[mBJ] WMoO6 (No. 4) (remark: doubtful): hole conductivity effective mass (directional harmonic mean) = 1.965 mₑ
[PET-OMat-S (machine-learned potential)] luzonite-type In3GaAs4 (P-43m): H_V (empirical estimate) = 4.068 GPa, longitudinal wave velocity of the polycrystalline aggregate = 4.057 km s⁻¹, transverse sound velocity v_t of the polycrystalline aggregate = 2.262 km s⁻¹, Debye temperature (elastic) = 246.5 K
[r2SCAN meta-GGA] Pt3Ni5Ge3Si5 (Pm), +1.5% biaxial strain in the (001) plane: calculated band gap E_g = 0.00 eV
[GLLB-SC] rock-salt ZnO (Fm-3m), -1.6% biaxial strain in the (001) plane (remark: doubtful): hole conductivity effective mass (directional harmonic mean) = 0.792 mₑ; vs experimental value: unstrained ZnO (P63mc): hole mass = 0.59 m_e (overall value)